[r2SCAN with spin–orbit coupling] CoMn2Pt9 (space group P4/mmm): orbital moment of Mn for c-axis magnetisation = 0.022 μB, orbital moment of Co for c-axis magnetisation = 0.064 μB, orbital moment of Mn for a-axis magnetisation = 0.025 μB, orbital moment of Co for a-axis magnetisation = 0.072 μB
[r2SCAN with spin–orbit coupling] C2Cr2La2N (space group C2/m): La orbital moment for magnetization along [0.73 0 1] = -0.002 μB, Cr orbital moment for magnetization along [0.73 0 1] = -0.012 μB, orbital moment μL of La for b-axis magnetisation = 0.000 μB
[r2SCAN with spin–orbit coupling] Co2In5La (space group Immm): Co orbital moment for magnetization along [1 0.08 0] = 0.102 μB
[r2SCAN with spin–orbit coupling] CoHfMnTi (space group P4mm): orbital moment of Hf for c-axis magnetisation = -0.011 μB, orbital moment of Ti for c-axis magnetisation = 0.001 μB, Hf orbital moment for magnetization along [110] = -0.008 μB, Ti orbital moment for magnetization along [110] = -0.005 μB